Computed values

Within PET-OMat-S (machine-learned potential), Ti4Ni4GeSi3 (space group Pm) is found to have a bulk modulus K of 164 GPa.